DFT results

According to DFT-r2SCAN, FeGa3 (space group P4_2/mnm) (uniaxial strain ∥ [100]: -1.5%) has a direction-averaged hole mass m_h (harmonic mean) of 1.064 m_0, an energy difference ΔE with respect to the unstrained lattice of 1.997 meV per atom and a stress along the uniaxial loading direction (positive for tension) of -2.617 GPa.

According to r²SCAN+rVV10, Mg3Sn4GeO8 (space group Pm) (remark: doubtful) has a direction-averaged hole mass m_h (harmonic mean) of 1.435 m_0.